compound	symmetry	case	functional	remark	result
In₅P₂Sb₃	Cm	lead incorporated on the indium sublattice (site 3 of 5), site fraction 1/15	DFT (PBEsol)	doubtful	total spin magnetic moment of the cell 0.434 μB; maximum local spin moment 0.068 μB
In₄P₃As	Pmm2	neutral indium monovacancy (next to 4 P), supercell size: 32 atoms	DFT (PBEsol)	doubtful: the moment doesn't fit the electron count, so bands are partly filled on this k-mesh	total spin magnetic moment of the cell 1.746 μB; maximum local spin moment 0.200 μB
AgNCO	P2₁/m	selenium incorporated on the silver sublattice, site fraction 1/8	rVV10	-	total spin magnetic moment of the cell 1 μB; maximum local spin moment 0.300 μB
post-perovskite NaZnF3	Cmcm	neutral F vacancy (site 1 of 2), 30-atom cell	PBEsol+D3(BJ)	doubtful	total spin magnetic moment of the cell 0.928 μB
TaV₂MoO₆	P1	fluorine incorporated on the oxygen sublattice (site 2 of 2), site fraction 1/18	r2SCAN meta-GGA	doubtful	total spin magnetic moment of the cell 8 μB; maximum local spin moment 2.110 μB
InAl3P4	Pc	neutral P vacancy (site 3 of 4), 32-atom cell	DFT (PBEsol)	doubtful: the moment doesn't fit the electron count, so bands are partly filled on this k-mesh	total spin magnetic moment of the cell 0.549 μB; maximum local spin moment 0.051 μB
SrMg₂Ti₂O₇	Imm2	neutral magnesium antisite on the titanium site, supercell size: 24 atoms	r2SCAN meta-GGA	-	total spin magnetic moment of the cell 2 μB; maximum local spin moment 0.634 μB
gurimite (Ba₃V₂O₈)	-	phosphorus incorporated on the oxygen sublattice (5-fold site), 3.12% P doping	r2SCAN meta-GGA	-	total spin magnetic moment of the cell 1 μB; maximum local spin moment 0.417 μB